Relaxed structures from a DFT study of N on As's site at the As core of the 90° Shockley partial in GaAs (F-43m)

They can include metastable forms and reference structures, such as a clean host or a free molecule. Learned potentials proposed many of the starting structures, and made any amorphous part.

The defect in the dipole's cell (As287Ga288N), relaxed in r2SCAN:
576
Lattice="19.6274 -19.6999 0.0151 21.968 19.6999 -0.0305 0 0 16.0337" pbc="T T T"
As 20.43 -16.827 0.014
Ga 22.722 -15.997 0.012
As 15.673 -13.545 0.015
As 22.624 -13.54 0.009
Ga 17.997 -12.717 0.014
As 10.982 -10.253 0.023
As 17.968 -10.254 0.009
Ga 20.289 -9.436 0.005
As 20.327 -6.975 0.005
As 27.201 -6.995 -0.002
Ga 22.645 -6.152 0
Ga 29.5 -6.212 0.026
Ga 8.595 -6.115 0.018
Ga 15.707 -6.137 0
As 8.501 -3.658 0.018
As 22.775 -3.692 -0.004
Ga 3.798 -2.865 0.017
Ga 18.2 -2.864 -0.001
As 18.539 -0.419 0
Ga 1.097 0.414 0.025
As 35.434 2.785 0.029
As 21.142 2.872 -0.006
Ga 23.473 3.708 -0.008
Ga 37.744 3.692 -0.002
Ga 16.639 3.76 -0.002
As 30.601 6.105 0.029
As 16.706 6.198 0.004
As 23.581 6.163 -0.004
Ga 19.002 6.994 -0.003
Ga 25.911 6.976 0.001
Ga 32.939 6.957 0.002
As 12.134 9.424 -0.016
As 19.02 9.439 0.002
As 25.946 9.437 -0.002
Ga 21.317 10.264 -0.007
Ga 28.272 10.261 0.01
As 21.274 12.719 -0.008
As 28.245 12.726 -0.005
Ga 16.672 13.467 -0.014
Ga 23.576 13.543 -0.01
As 23.458 15.998 -0.018
Ga 18.773 16.79 0.026
As 29.645 -3.767 0.062
As 36.126 -3.802 0.063
As 3.439 -0.414 0.081
Ga 7.907 0.4 0.059
Ga 30.583 3.62 0.084
Ga 14.408 10.262 0.053
As 14.371 12.722 0.113
Ga 13.891 0.621 0.268
Ga 32 -3.165 0.495
As 32.412 -0.707 0.784
Ga 11.645 0.611 1.302
As 34.673 -0.713 1.793
Ga 12.18 -6.048 1.944
As 12.243 -3.566 1.852
As 28.796 -0.478 1.937
Ga 24.34 0.426 1.934
As 10.97 2.934 1.894
Ga 8.721 7.04 1.944
As 16.981 -16.821 2.018
Ga 19.286 -15.987 2.019
As 19.169 -13.535 2.014
As 26.06 -13.489 1.988
Ga 14.471 -12.745 2.019
Ga 21.476 -12.715 2.01
As 14.468 -10.262 2.011
As 21.44 -10.26 2.007
As 28.342 -10.218 1.985
Ga 9.818 -9.388 2.031
Ga 16.803 -9.432 2.015
Ga 23.743 -9.434 2.005
Ga 30.66 -9.446 1.997
As 16.845 -6.963 2.019
As 23.77 -6.982 2.003
As 30.678 -6.994 2.003
As 9.829 -6.896 2.018
Ga 26.074 -6.176 1.996
Ga 19.183 -6.15 2.011
As 5.016 -3.669 2.028
As 19.317 -3.688 2.016
As 26.17 -3.72 1.994
Ga 21.657 -2.856 2.001
Ga 28.468 -2.939 1.996
Ga 14.69 -2.806 1.978
As 21.983 -0.408 1.984
Ga 17.503 0.417 2.03
Ga 39.264 0.427 1.979
As 4.244 2.879 2
As 17.715 2.877 2.003
As 24.638 2.874 1.986
Ga 34.148 3.573 2.016
Ga 20.019 3.701 2.002
Ga 27.008 3.67 1.998
Ga 6.499 3.765 1.96
Ga 13.212 3.824 1.967
As 27.088 6.14 2
As 34.1 6.073 1.999
As 13.269 6.244 1.999
As 20.127 6.156 2.001
Ga 29.436 6.944 2.04
Ga 15.569 6.998 2.008
Ga 22.434 6.988 2.002
As 15.576 9.438 2.022
As 22.469 9.446 2.001
As 29.463 9.432 2.015
Ga 17.869 10.246 2.007
Ga 24.784 10.272 2.002
As 17.82 12.69 2.006
As 24.757 12.733 1.997
Ga 20.105 13.516 1.998
Ga 27.076 13.57 2.002
As 19.986 15.969 1.987
Ga 22.267 16.816 1.984
As 21.949 19.272 1.989
Ga 32.891 -5.923 2.103
Ga 34.771 -3.19 2.058
Ga 7.34 -2.791 2.065
As 15.214 -0.395 2.059
Ga 4.645 0.427 2.067
As 31.707 2.77 2.129
N 32.872 -3.879 2.17
As 7.028 -0.337 2.203
Ga 31.037 0.4 2.467
As 11.756 -0.358 3.633
As 29.558 -3.927 3.925
Ga 31.873 -3.25 3.877
Ga 11.194 -2.748 3.914
As 38.059 -0.429 3.917
Ga 27.671 0.395 3.901
Ga 35.679 0.398 3.885
Ga 9.859 3.807 3.922
As 9.848 6.241 3.939
Ga 18.776 16.816 3.94
As 20.439 -16.824 4.021
Ga 22.732 -15.994 4.022
As 15.674 -13.547 4.018
As 22.621 -13.543 4.014
Ga 17.998 -12.72 4.017
Ga 24.913 -12.72 4.006
As 10.982 -10.262 4.029
As 17.973 -10.26 4.014
As 24.872 -10.274 4.004
Ga 27.168 -9.477 3.992
Ga 13.306 -9.386 4.007
Ga 20.293 -9.44 4.011
As 20.332 -6.982 4.01
As 27.163 -7.045 3.998
As 13.326 -6.897 3.984
Ga 29.468 -6.338 3.989
Ga 22.646 -6.153 4.006
Ga 15.685 -6.107 4.021
Ga 8.673 -6 4.029
As 36.146 -3.79 4.001
As 22.776 -3.697 4.003
As 15.785 -3.64 4.03
As 8.697 -3.492 4.032
Ga 3.773 -2.877 4.021
Ga 25.092 -2.876 3.999
Ga 18.17 -2.845 4.017
As 3.438 -0.421 4.018
As 25.366 -0.424 3.975
Ga 1.12 0.42 3.998
Ga 14.055 0.399 4.046
Ga 20.879 0.422 4.021
As 28.151 2.824 4.022
As 35.409 2.844 3.997
As 14.285 2.874 3.955
As 21.156 2.874 4.002
As 7.575 3.002 3.989
Ga 16.577 3.693 4
Ga 23.487 3.704 3.995
Ga 37.747 3.693 3.982
As 16.676 6.151 4.009
As 23.595 6.166 4
Ga 32.94 6.944 4.012
Ga 12.137 7.028 3.998
Ga 18.978 6.964 4.004
Ga 25.926 6.989 4.002
As 19.007 9.415 4.006
As 12.126 9.459 4.006
As 25.968 9.459 4.002
Ga 14.41 10.267 3.995
Ga 21.305 10.25 4.006
Ga 28.3 10.302 4.011
As 14.38 12.723 4.013
As 21.265 12.705 4.001
As 28.305 12.786 4.001
Ga 16.679 13.472 4.027
Ga 23.566 13.532 3.997
As 23.441 15.986 3.988
As 18.529 -0.4 4.074
Ga 30.568 3.608 4.126
As 30.596 6.095 4.072
Ga 8.068 0.611 4.289
As 31.242 -0.741 4.682
Ga 10.308 0.602 5.327
As 28.937 -0.633 5.723
Ga 28.524 -3.03 5.937
As 34.802 -0.491 5.946
Ga 39.241 0.417 5.932
As 10.94 2.927 5.904
As 16.955 -16.827 6.019
Ga 19.27 -15.997 6.022
As 19.162 -13.541 6.023
As 26.045 -13.503 6.024
Ga 14.507 -12.705 6.021
Ga 21.471 -12.722 6.02
As 21.437 -10.265 6.017
As 28.31 -10.258 5.999
As 14.486 -10.236 6.008
Ga 30.608 -9.474 6.028
Ga 9.818 -9.392 6.033
Ga 16.818 -9.423 6.016
Ga 23.741 -9.441 6.007
As 16.859 -6.963 6.01
As 23.768 -6.99 6.009
As 30.609 -7.046 6.025
As 9.828 -6.9 6.031
Ga 26.075 -6.2 6.005
Ga 12.177 -6.05 6.009
Ga 19.193 -6.149 6.013
As 26.204 -3.756 5.98
As 4.99 -3.699 6.017
As 19.328 -3.693 6.009
As 12.231 -3.562 6.007
Ga 35.086 -2.959 6.029
Ga 21.667 -2.863 6.009
Ga 7.3 -2.811 6.015
As 21.998 -0.415 6.016
Ga 24.318 0.438 5.995
As 4.233 2.877 6.015
As 17.694 2.873 6.01
As 24.623 2.883 6.007
Ga 13.23 3.72 5.967
Ga 20.013 3.69 6.003
Ga 26.98 3.696 5.999
Ga 34.227 3.676 6.039
Ga 6.498 3.756 6.019
As 20.121 6.149 6.008
As 34.153 6.143 6.014
As 13.254 6.172 5.986
As 27.078 6.158 6.014
Ga 8.709 7.003 5.962
Ga 15.541 6.995 6
Ga 22.432 6.976 6.004
Ga 29.422 6.97 6.049
As 15.551 9.449 6.006
As 22.466 9.435 6.007
As 29.457 9.449 6.024
Ga 17.86 10.222 6.008
Ga 24.781 10.258 6.006
As 17.832 12.664 6.013
As 24.746 12.717 6.001
Ga 20.105 13.533 5.998
Ga 27.063 13.546 5.999
As 19.951 15.989 5.963
Ga 22.248 16.822 5.978
As 21.963 19.285 5.966
Ga 32.909 -6.278 6.081
As 32.867 -3.849 6.051
Ga 14.646 -2.778 6.057
As 6.746 -0.4 6.094
Ga 4.465 0.413 6.057
Ga 17.328 0.426 6.071
As 31.901 2.799 6.138
As 14.935 -0.327 6.197
Ga 32.555 0.41 6.402
As 10.196 -0.386 7.637
Ga 10.812 -2.773 7.914
As 25.534 -0.425 7.925
Ga 27.935 0.403 7.873
Ga 35.934 0.394 7.901
Ga 9.871 3.771 7.925
As 20.427 -16.827 8.029
Ga 22.719 -15.998 8.028
As 15.681 -13.531 8.03
As 22.622 -13.54 8.025
Ga 18.003 -12.709 8.03
Ga 24.905 -12.681 8.016
As 10.983 -10.254 8.04
As 17.974 -10.248 8.025
As 24.879 -10.237 8.015
Ga 13.317 -9.415 8.017
Ga 20.295 -9.431 8.021
Ga 27.183 -9.441 8.003
As 20.334 -6.972 8.021
As 27.207 -6.993 8.013
As 13.358 -6.941 7.992
Ga 22.654 -6.151 8.015
Ga 29.512 -6.212 8.028
Ga 8.594 -6.116 8.036
Ga 15.708 -6.136 8.018
As 29.574 -3.755 8.018
As 36.219 -3.8 8.019
As 8.498 -3.659 8.036
As 15.841 -3.68 8.013
As 22.803 -3.691 8.005
Ga 3.789 -2.867 8.029
Ga 18.203 -2.863 8.019
Ga 25.135 -2.869 7.984
As 18.539 -0.416 8.017
As 38.225 -0.437 7.975
Ga 1.096 0.413 8.041
Ga 20.862 0.424 7.999
As 28.193 2.847 7.976
As 35.443 2.826 8.026
As 7.628 2.878 7.999
As 21.143 2.873 8.012
As 14.357 3.006 8.004
Ga 23.474 3.708 8.009
Ga 37.755 3.711 8.009
Ga 16.635 3.769 8.009
As 30.606 6.097 8.046
As 9.839 6.205 7.96
As 16.699 6.208 8.008
As 23.581 6.163 8.015
Ga 12.135 6.982 7.99
Ga 18.999 6.994 8.012
Ga 25.912 6.975 8.019
Ga 32.941 6.956 8.019
As 12.13 9.413 7.999
As 19.016 9.439 8.017
As 25.945 9.437 8.017
Ga 14.422 10.215 8.035
Ga 21.312 10.268 8.008
Ga 28.272 10.259 8.03
As 21.271 12.724 8.005
As 28.244 12.725 8.013
Ga 16.683 13.461 8.011
Ga 23.574 13.545 8.004
As 23.446 16 7.988
Ga 18.837 16.798 7.998
As 3.437 -0.416 8.095
Ga 7.904 0.397 8.076
Ga 30.592 3.608 8.095
As 14.396 12.654 8.08
Ga 31.872 -3.007 8.168
Ga 13.889 0.622 8.284
As 32.429 -0.627 8.706
Ga 11.644 0.61 9.318
As 34.712 -0.617 9.764
As 12.243 -3.566 9.869
Ga 24.346 0.421 9.94
As 10.969 2.932 9.911
As 16.977 -16.817 10.035
Ga 19.284 -15.987 10.036
As 19.17 -13.534 10.031
As 26.044 -13.508 10.005
Ga 14.474 -12.744 10.036
Ga 21.476 -12.715 10.027
As 14.47 -10.261 10.028
As 21.442 -10.259 10.024
As 28.305 -10.26 10.004
Ga 30.614 -9.511 10.016
Ga 9.818 -9.392 10.05
Ga 16.806 -9.431 10.032
Ga 23.744 -9.433 10.023
As 30.605 -7.085 10.022
As 16.848 -6.961 10.036
As 23.777 -6.981 10.02
As 9.829 -6.898 10.035
Ga 26.083 -6.177 10.015
Ga 19.187 -6.148 10.027
Ga 12.18 -6.049 9.961
As 5.005 -3.669 10.045
As 19.332 -3.687 10.031
As 26.188 -3.72 10.01
Ga 35.092 -3.036 10.034
Ga 21.679 -2.859 10.012
Ga 28.491 -2.934 10.026
Ga 14.689 -2.805 9.995
As 28.8 -0.478 9.96
As 21.988 -0.409 9.995
Ga 17.501 0.424 10.045
Ga 39.267 0.43 9.998
As 4.234 2.87 10.018
As 17.71 2.885 10.017
As 24.642 2.869 10
Ga 34.156 3.571 10.033
Ga 20.017 3.703 10.018
Ga 27.015 3.662 10.01
Ga 6.489 3.751 9.977
Ga 13.21 3.823 9.984
As 27.091 6.133 10.015
As 34.103 6.072 10.016
As 13.267 6.242 10.015
As 20.122 6.158 10.018
Ga 8.701 7.008 9.961
Ga 15.569 6.993 10.023
Ga 22.43 6.991 10.018
As 15.574 9.428 10.037
As 22.464 9.449 10.017
As 29.464 9.425 10.033
Ga 17.865 10.24 10.024
Ga 24.78 10.274 10.018
As 17.827 12.686 10.025
As 24.752 12.735 10.014
Ga 20.109 13.524 10.014
Ga 27.072 13.57 10.019
As 19.99 15.976 10.006
Ga 22.27 16.814 10.002
As 21.95 19.271 10.008
Ga 32.885 -6.294 10.128
Ga 7.333 -2.793 10.082
As 15.213 -0.393 10.076
Ga 4.639 0.42 10.084
Ga 29.44 6.934 10.059
As 32.84 -3.865 10.237
As 7.023 -0.339 10.22
As 31.712 2.764 10.154
Ga 31.046 0.386 10.454
As 11.756 -0.358 11.65
Ga 11.192 -2.748 11.929
As 38.061 -0.434 11.936
Ga 27.653 0.398 11.917
Ga 35.677 0.408 11.914
Ga 9.856 3.8 11.94
As 20.435 -16.826 12.04
Ga 22.728 -15.997 12.04
As 15.675 -13.547 12.036
As 22.617 -13.546 12.032
Ga 17.999 -12.72 12.034
Ga 24.909 -12.725 12.024
As 10.983 -10.268 12.047
As 17.974 -10.26 12.031
As 24.865 -10.278 12.024
Ga 27.16 -9.482 12.013
Ga 13.306 -9.389 12.025
Ga 20.294 -9.44 12.029
As 20.335 -6.981 12.026
As 27.161 -7.048 12.021
As 13.327 -6.898 12.001
Ga 29.471 -6.344 12.03
Ga 22.65 -6.153 12.023
Ga 15.685 -6.107 12.037
Ga 8.671 -6 12.045
As 29.473 -3.929 12.02
As 22.79 -3.698 12.023
As 15.788 -3.639 12.044
As 8.694 -3.492 12.048
Ga 3.765 -2.879 12.043
Ga 25.113 -2.879 12.024
Ga 18.174 -2.844 12.028
As 3.434 -0.423 12.039
As 25.356 -0.425 11.988
Ga 1.116 0.418 12.019
Ga 20.881 0.422 12.033
As 28.152 2.821 12.041
As 14.284 2.876 11.973
As 21.155 2.874 12.016
As 35.41 2.85 12.025
As 7.572 2.997 12.006
Ga 16.575 3.698 12.02
Ga 23.487 3.703 12.008
Ga 37.749 3.694 12.003
As 9.845 6.232 11.957
As 16.672 6.157 12.033
As 23.594 6.165 12.014
Ga 32.943 6.935 12.033
Ga 12.134 7.018 12.018
Ga 18.975 6.965 12.023
Ga 25.925 6.987 12.015
As 12.126 9.444 12.024
As 19.003 9.416 12.026
As 25.967 9.458 12.016
Ga 21.3 10.253 12.024
Ga 28.299 10.301 12.026
As 21.262 12.709 12.021
As 28.303 12.786 12.016
Ga 16.681 13.479 12.036
Ga 23.564 13.533 12.017
As 23.43 15.987 12.017
Ga 18.832 16.813 12.007
As 36.218 -3.773 12.059
As 18.529 -0.398 12.086
Ga 14.056 0.401 12.063
As 30.6 6.083 12.094
Ga 14.432 10.201 12.053
As 14.414 12.629 12.091
Ga 30.575 3.59 12.158
Ga 31.676 -3.057 12.296
Ga 8.067 0.607 12.306
As 31.161 -0.65 12.777
Ga 10.307 0.601 13.344
As 28.865 -0.624 13.778
As 10.94 2.926 13.922
As 16.953 -16.831 14.042
Ga 19.267 -16 14.042
As 19.16 -13.544 14.041
As 26.044 -13.505 14.042
Ga 14.504 -12.711 14.041
Ga 21.469 -12.724 14.039
As 21.435 -10.267 14.036
As 28.308 -10.261 14.017
As 14.484 -10.241 14.026
Ga 30.607 -9.479 14.043
Ga 9.818 -9.393 14.048
Ga 16.816 -9.426 14.033
Ga 23.738 -9.443 14.027
As 16.857 -6.965 14.026
As 23.764 -6.991 14.029
As 9.828 -6.901 14.046
Ga 19.192 -6.15 14.028
Ga 26.07 -6.201 14.027
Ga 12.177 -6.05 14.025
As 26.181 -3.755 14.044
As 4.991 -3.699 14.034
As 19.326 -3.693 14.022
As 12.231 -3.562 14.022
Ga 28.497 -3.032 14.032
Ga 21.664 -2.863 14.021
Ga 7.3 -2.811 14.032
As 34.772 -0.509 13.964
As 21.993 -0.416 14.031
Ga 24.31 0.439 14.011
Ga 39.229 0.412 13.955
As 4.232 2.876 14.032
As 17.694 2.872 14.026
As 24.62 2.884 14.022
Ga 13.23 3.719 13.987
Ga 20.013 3.689 14.019
Ga 26.976 3.699 14.016
Ga 6.498 3.755 14.036
As 20.121 6.148 14.024
As 34.152 6.131 14.037
As 13.254 6.17 14.008
As 27.077 6.16 14.028
Ga 8.709 7.001 13.978
Ga 15.544 6.986 14.042
Ga 22.432 6.976 14.019
As 22.466 9.434 14.022
As 29.457 9.449 14.038
Ga 17.859 10.225 14.031
Ga 24.781 10.257 14.021
As 17.83 12.669 14.029
As 24.746 12.716 14.017
Ga 20.104 13.532 14.024
Ga 27.063 13.547 14.015
As 19.952 15.988 14.038
Ga 22.248 16.822 14.024
As 21.956 19.284 13.989
As 30.606 -7.053 14.058
Ga 32.905 -6.286 14.11
Ga 35.061 -2.977 14.056
Ga 14.647 -2.778 14.071
As 6.746 -0.4 14.114
Ga 4.465 0.413 14.075
Ga 17.33 0.425 14.086
Ga 34.227 3.66 14.075
Ga 29.421 6.971 14.064
As 15.556 9.437 14.073
As 14.936 -0.327 14.213
As 31.905 2.779 14.188
As 32.849 -3.864 14.278
Ga 32.541 0.377 14.502
As 10.198 -0.385 15.654
Ga 10.814 -2.773 15.93
Ga 35.9 0.331 15.946
Ga 27.903 0.421 15.911
Ga 9.874 3.776 15.943
Ga 24.907 -12.68 16.034
As 24.882 -10.237 16.034
Ga 13.315 -9.415 16.033
Ga 27.186 -9.439 16.022
As 13.357 -6.942 16.008
As 15.838 -3.681 16.028
Ga 25.095 -2.862 16.021
As 25.512 -0.419 15.951
As 38.207 -0.446 15.998
Ga 20.861 0.423 16.017
As 7.631 2.882 16.016
As 28.183 2.86 15.998
As 14.359 3.004 16.023
As 9.843 6.212 15.978
Ga 12.139 6.989 16.01
